Computed values

compound; symmetry; system; functional; remark; formation energy with Fermi level in mid gap [eV]; most stable charge with Fermi level in mid gap [e]
rhombohedral BaTiO3; R3m; Cd on Ti's site, with the pure elements as reservoirs; r2SCAN with HSE06 band edges; not checked against measurements; 7.43; -2